DFT results

1. RbLiCdO2 (C2/m): r2SCAN meta-GGA VB1–VB2 splitting 0.01 eV
2. CaNi2Cu (R3m): r2SCAN meta-GGA density of electronic states at ε_F 0.51 per eV per atom
3. ZrAuGe2 (P4/nmm): r2SCAN meta-GGA reflectance at 450 nm 59 %, reflectance at 550 nm 57 %, reflectance at 633 nm 60 %, reflectance at 650 nm 61 %
4. Rb3ThCl7 (Cm): r2SCAN+rVV10 minimum Th–Cl interatomic distance 2.72 Å, minimum Rb–Cl interatomic distance 3.14 Å
5. Sc4SnO (C2/c): r2SCAN meta-GGA scandium 3d density of states at the Fermi energy per eV per scandium atom 0.47, tin 5s density of states at the Fermi energy per eV per tin atom 0.007, tin 5p density of states at the Fermi energy per eV per tin atom 0.099, oxygen 2p density of states at the Fermi energy per eV per oxygen atom 0.023
6. La5Sc4Pt4 (I4/m): r2SCAN meta-GGA average Bader charge of La 1.05 e, average Bader charge of Sc 1.11 e, average Bader charge of Pt -2.43 e
7. Ni4PdPt4 (I4/mmm): r2SCAN+SOC magnetocrystalline anisotropy energy per unit volume 2.86 MJ/m³, E_MCA 0.54 meV per magnetic atom, anisotropy field 16 T, magnetic hardness parameter κ 4.12, theoretical maximum energy product 42 kJ/m³, spin magnetization 0.46 T
8. Fe4Ni15Ir (P4/mmm): r2SCAN meta-GGA ρλ along the worst axis 13.6 ×10⁻¹⁶ Ω m², current spin polarization 70 %